Simulation summary

- Sc2PBi [No. 166], Zr substitutional on Sc, 1 in 14: r2SCAN-L (remark: doubtful: it includes the strain energy of another functional's geometry) substitution energy 0.50 eV
- Nb14ZnSn [No. 123], Zr substitutional on Nb (site 1 of 5), 1 in 28: DFT-PBEsol substitution energy 0.57 eV
- Ti5Mo5Ge3Si3 [No. 8], Mn substitutional on Ti (next to 2 Ge, 2 Mo, 3 Si and 4 Ti), 1 in 10: hybrid DFT (HSE06) substitution energy 1.60 eV
- NaH3PNO3 [No. 173], Ag substitutional on Na, 1 in 6: vdW-DF-C09 (remark: doubtful: it includes the strain energy of another functional's geometry) substitution energy 3.81 eV
- Zr4N [No. 221], O substitutional on N, 1 in 8: DFT-PBEsol substitution energy -2.09 eV
- Rb2CdPb [No. 63], In substitutional on Pb, 1 in 8: DFT (r2SCAN) substitution energy 0.68 eV
- HfTi4Mo3Si8 [No. 25], C substitutional on Si (site 2 of 4), 1 in 16: PET-OMAD-S (machine-learned potential) substitution energy 1.52 eV
- Sc5Si3 [No. 193], In substitutional on Sc (8-fold site), 1 in 30: DFT (LDA) (remark: doubtful: it includes the strain energy of another functional's geometry) substitution energy 1.55 eV
- MgLaRhGe2 [No. 119], Sr substitutional on La, 1 in 5: MACE-MPA-0 (machine-learned potential) substitution energy 1.00 eV
- delafossite AgInO2 [R-3m], Tl substituting for In, 1 in 7: hybrid DFT (HSE06) substitution energy 2.72 eV
- ordered HfTa0.5Nb1.5N3 [No. 156], Zr substitutional on Hf (site 1 of 2), 1 in 8: DFT-PBEsol substitution energy -0.07 eV
- ZnTe [P6422], Ir substituting for Zn, 1 in 12: DFT-PBEsol (remark: doubtful) substitution energy 1.80 eV
- FeCoNi4S8 [No. 119], N substitutional on S (next to 1 Co and 3 Ni), 1 in 16: hybrid DFT (HSE06) substitution energy 2.76 eV
- MoNiP [No. 62], vanadium substitutional on Mo, 1 in 8: DFT-PBEsol substitution energy -0.64 eV
- ordered Hf0.875Zr0.125N [No. 2], O substitutional on N (site 3 of 4), 1 in 16: DFT-PBEsol substitution energy -0.99 eV
- Sr3Ga3Si2SbO14 [No. 150], Cd substitutional on Ga, 1 in 6: r2SCAN+rVV10 substitution energy 4.70 eV
- NbIrCo2 [P4/mmm], Mn substituting for Co, 1 in 16: DFT (r2SCAN) (remark: doubtful) substitution energy -0.95 eV
- Ga8PAs7 [R3], Si substituting for Ga (site 2 of 4), 1 in 16: vdW-DF3-opt1 substitution energy 0.92 eV
- Ba2Bi2O7 [No. 74], Rb substitutional on Ba (site 2 of 2), 1 in 8: optB88-vdW (remark: doubtful: it includes the strain energy of another functional's geometry) substitution energy 4.76 eV
- Cs2TlSb [No. 44], Te substitutional on Sb, 1 in 9: mBEEF (remark: doubtful: it includes the strain energy of another functional's geometry) substitution energy -0.97 eV
- Zr6PtPd [No. 200], Ti substitutional on Zr, 1 in 24: DFT-PBEsol substitution energy 0.07 eV
- ScTiAg4 [No. 123], Pd substitutional on Ag (next to 5 Ag, 4 Sc and 1 Ti), 1 in 16: hybrid DFT (HSE06) substitution energy -1.43 eV
- GaAl3N4 [Cc], As substituting for N (site 4 of 4), 1 in 16: hybrid DFT (HSE06) (remark: doubtful: it includes the strain energy of another functional's geometry) substitution energy 5.19 eV
- In3Al2P5 [C2/m], Si substituting for Al, 1 in 6: DFT-PBEsol (remark: doubtful) substitution energy 0.49 eV